Computed values

crystal  space group  system  method  remark  ε<sub>zz</sub> (z normal to the (111) plane) [%]
Mn<sub>3</sub>CuZn<sub>4</sub>  Im-3m  -3% biaxial strain in the (111) plane  DFT-PBE  doubtful  0.985